DFT results

| crystal | method | remark | Y_Rh–V_Rh pair migration barrier [eV] |
|---|---|---|---|
| yttrium diffusion in bulk face-centered cubic rhodium | DFT-PBEsol | the same calculation in r2SCAN missed its lab check | 1.94 |